First-principles data

According to PBE+D3(BJ), Mg2SiO4 (space group P-3m1) has a harmonic average of the effective mass of holes over crystal directions of 3.362 m_0.
According to DFT (PBEsol), orthorhombic TaTiGe2 (space group Pmm2, #25) (+1% (100) biaxial strain) has a volume per atom of 16.2 Å³ per atom.
According to DFT (PBE), monoclinic SnGeBi4Te8 (space group C2/m, #12) (-1.5% (001) biaxial strain) has a d_max from Te to its first coordination shell of 3.380 angstrom.
According to optB88-vdW, trigonal GaBN2 (space group P3m1, #156) (remark: without LO-TO splitting) has an ω_max(Γ) of 1028 cm^-1.